First-principles data

With a learned potential, on a structure that the potential relaxed and DFT didn't, we obtain for O<sub>5</sub>SSi (Pnma) a volume by a learned potential, on a structure that it relaxed and DFT didn't of 9.71 Å³ per atom, a formation energy by a learned potential, on a structure that it relaxed and DFT didn't of -2.015 eV per atom and an energy above rivals by a learned potential, on a structure that it relaxed and DFT didn't of 58 meV per atom.